TiTaSb (space group I4/mmm) / PET-MAD-S 1.6 (machine-learned potential) / volume: 19.4 Å³ per atom
MgZn2S2Te (space group Imm2), -2.4% uniaxial strain along [100] / r2SCAN / volume: 23.3 Å³ per atom